{"formula": "LaY5As6(010) slab", "sg": "C2/m", "case": "film thickness 6.2 Å", "xc": "HISS", "remark": "doubtful: it includes the strain energy of another functional's geometry", "surface energy γ [J m-2]": 1.63}
{"formula": "Nb5V", "sg": "C2/m", "case": "(110) surface, 12.2 Å film", "xc": "HISS+SOC", "remark": "doubtful: it includes the strain energy of another functional's geometry", "surface energy γ [J m-2]": 2.51}
{"formula": "Zr2SbP", "sg": "P63/mmc", "case": "(11-20) surface, 7.6 Å film", "xc": "PBEsol", "surface energy γ [J m-2]": 1.73}
{"formula": "α-VIr(100) slab", "case": "film thickness 11.5 Å", "xc": "HSE12s", "remark": "doubtful: it includes the strain energy of another functional's geometry", "surface energy γ [J m-2]": 3.76}
{"formula": "Fe4PdNi7", "sg": "P-1", "case": "(001) surface, 18.4 Å film", "xc": "PBEsol", "surface energy γ [J m-2]": 2.50}
{"formula": "Rh2NiSn", "sg": "Fm-3m", "case": "(110) surface, 4.3 Å film", "xc": "r2SCAN", "remark": "doubtful: it includes the strain energy of another functional's geometry", "surface energy γ [J m-2]": 1.49}
{"formula": "CuSbTe(001) slab", "sg": "Pnma", "case": "film thickness 9.0 Å", "xc": "HSEsol", "remark": "doubtful: it includes the strain energy of another functional's geometry", "surface energy γ [J m-2]": 0.93}
{"formula": "MnFe2Ni3(100) slab", "sg": "P4/nmm", "case": "film thickness 10.4 Å", "xc": "HSE06", "remark": "doubtful: it includes the strain energy of another functional's geometry", "surface energy γ [J m-2]": 1.50}
{"formula": "Cu7Zn2Ga2", "sg": "Imm2", "case": "(010) surface, 16.2 Å film", "xc": "MACE-MPA-0 (machine-learned potential)", "surface energy γ [J m-2]": 1.10}
{"formula": "alpha-CTa2", "sg": "P-3m1", "case": "(11-20) surface, 4.6 Å film", "xc": "PBEsol", "surface energy γ [J m-2]": 3.71}
{"formula": "TaWMo(100) slab", "sg": "Fmm2", "case": "film thickness 6.4 Å", "xc": "r2SCAN", "surface energy γ [J m-2]": 3.76}
{"formula": "Sc2Zn(100) slab", "sg": "I4/mmm", "case": "film thickness 6.5 Å", "xc": "HISS", "remark": "doubtful: it includes the strain energy of another functional's geometry", "surface energy γ [J m-2]": 1.44}
{"formula": "Sr2YSbO6(11-20) slab", "sg": "R-3", "case": "film thickness 5.9 Å", "xc": "HSE06", "surface energy γ [J m-2]": 1.13}
{"formula": "Fr2HCl(11-20) slab", "sg": "R-3m", "case": "film thickness 14.2 Å", "xc": "PET-MAD-S 1.6 (machine-learned potential)", "surface energy γ [J m-2]": 0.18}
{"formula": "LaIrAl2", "sg": "R3m", "case": "(11-20) surface, 4.4 Å film", "xc": "r2SCAN", "surface energy γ [J m-2]": 1.35}
{"formula": "O3-type NaTiS2(11-20) slab", "case": "film thickness 3.5 Å", "xc": "PBEsol", "surface energy γ [J m-2]": 0.55}